Simulation summary

Within r2SCAN+D3(BJ), Na₃Cl₂Br(110) (I4/mmm, No. 139) (11.4 Å film) is found to have an E_vac − E_CBM of 1.28 eV.

A (110) slab of ZrTiO₄ (zirconium titanate) (C2/m, No. 12) (7.3 Å film) was studied in PW91, where its E_vac − E_CBM equals 3.83 eV.

wurtzite zinc selenide(101̄0) (13.8 Å film) was studied in DFT-PBEsol, where its E_vac − E_CBM equals 4.05 eV. When ZnSe (F-43m) is measured, the electron affinity is 4.09 eV (300 K).

The (11-20) surface of Ga5P4As (R3m) (5.8 Å film) was studied in PBE+D3, where its E_vac − E_CBM equals 4.88 eV.